DFT results

| Formula | Case | Functional | Remark | Result |
|---|---|---|---|---|
| Si$_{22}$C$_{22}$O$_{33}$H$_{66}$ supercell representing low-k OSG (SiCOH) with one terminal methyl per Si | reaction Si-CH3 + HF → Si-F + CH4 of one molecule with one Si-CH3 bond, at one 1.85 Å bond picked for a low product, with the attacked Si bonded to 3 O and 1 C, and the leaving C to 3 H and 1 Si at angles of 110°, 110° and 113° to the bond, in the product | r2SCAN+rVV10 | the glass is a bond-switching model | attacked-Si Bader charge 3.27 e; net atomic charge of the molecule's F from Bader analysis -0.86 e |
| SiCO glass without hydrogen (carbon content 9 at.%, represented by Si$_{42}$C$_{10}$O$_{64}$) | reaction Si-C + NH3 → Si-NH2 + H-C of one molecule with one Si-C bond, at one 1.89 Å bond picked as typical, with the attacked Si bonded to 2 O and 2 C, and the leaving C to 4 Si at angles of 84°, 103° and 112° to the bond, with the molecule beside it, before it reacts | r2SCAN+rVV10 | the glass is a bond-switching model; other bonds change too | attacked-Si Bader charge 3.01 e; net Bader charge on the departing C -2.69 e; net atomic charge of the molecule's N from Bader analysis -1.33 e; Bader charge on the transferred H atom 0.44 e |
| low-density amorphous SiO$_{2}$ | reaction Si-O + H2O → Si-OH + H-O of one molecule with one Si-O bond, encounter complex before reaction at one typical 1.61 Å bond, first shell of attacked Si: 4 O, of departing O: 2 Si, angle at O 146° | r2SCAN+rVV10 | the glass is a bond-switching model | attacked-Si Bader charge 3.26 e; net Bader charge on the departing O -1.64 e; net atomic charge of the molecule's O from Bader analysis -1.22 e; Bader charge on the transferred H atom 0.61 e |
| a-SiN:H with 20 at.% H (Si$_{44}$N$_{62}$H$_{26}$ model) | reaction Si-N + HF → Si-F + H-N of one molecule with one Si-N bond, at one 1.79 Å bond picked for a low transition state, with the attacked Si bonded to 1 H and 3 N, and the leaving N to 1 H and 2 Si at angles of 109° and 136° to the bond, before the molecule comes | r2SCAN+rVV10 | the glass is a bond-switching model | attacked-Si Bader charge 3.00 e; net Bader charge on the departing N -1.95 e |
| organosilicate glass (SiCOH) with CH2 as a quarter of its bridges (modelled as Si32C16O48H32) | reaction Si-C + H2O → Si-OH + H-C of one molecule with one Si-C bond, at one 1.86 Å bond picked as typical, with the attacked Si bonded to 2 O and 2 C, and the leaving C to 2 H and 2 Si at angles of 108°, 110° and 118° to the bond, at the transition state | r2SCAN+rVV10 | the glass is a bond-switching model | attacked-Si Bader charge 3.05 e; net Bader charge on the departing C -1.27 e; net atomic charge of the molecule's O from Bader analysis -1.33 e; Bader charge on the transferred H atom 0.40 e |
| a-SiCN:H (39 at.% H, Si$_{36}$N$_{22}$C$_{28}$H$_{54}$) | reaction Si-CH3 + H2S → Si-SH + CH4 of one molecule with one Si-CH3 bond, in the product state for a single 1.87 Å bond selected for its low transition-state energy, attacked Si coordinated by 1 N and 3 C, leaving C by 3 H and 1 Si at 111°, 111° and 112° to that bond | r2SCAN+rVV10 | the glass is a bond-switching model | attacked-Si Bader charge 2.83 e; net atomic charge of the molecule's S from Bader analysis -0.67 e |
| Hf$_{2}$Si$_{2}$O$_{5}$N$_{2}$ (amorphous) | reaction Si-N + HF → Si-F + H-N of one molecule with one Si-N bond, at one 1.7 Å bond picked as typical, with the attacked Si bonded to 2 O and 2 N, and the leaving N to 3 Si at angles of 122° and 123° to the bond, at the transition state | r2SCAN+rVV10 | a learned potential made the glass; the attacked bond doesn't fully break; a higher saddle may lie on the way | attacked-Si Bader charge 3.18 e; net Bader charge on the departing N -2.18 e; net atomic charge of the molecule's F from Bader analysis -0.82 e; Bader charge on the transferred H atom 0.56 e |
| a-SiCN:H (21 at.% H, Si$_{46}$N$_{32}$C$_{26}$H$_{28}$) | reaction Si-H + H2O → Si-OH + H2 of one molecule with one Si-H bond, at one 1.46 Å bond picked as typical, with the attacked Si bonded to 1 H and 3 N, and the leaving H to 1 Si, at the transition state | r2SCAN+rVV10 | the glass is a bond-switching model | attacked-Si Bader charge 3.07 e; net Bader charge on the departing H -0.50 e; net atomic charge of the molecule's O from Bader analysis -1.33 e; Bader charge on the transferred H atom 0.39 e |